bare amorphous HfO2, surface Hf atom (bonded to 6 O; 2.1 Å below the surface's top heavy atom); r2SCAN ΔSCF on r2SCAN+rVV10 geometries (remark: its lab check passed, but had no case like this; one small patch, and a learned potential made the glass; its calibration, in a metal, may not carry over; less sure for a transition metal in a compound); Hf 4f7/2 CEBE (vs. vacuum, calibrated to one measured line): 22.14 eV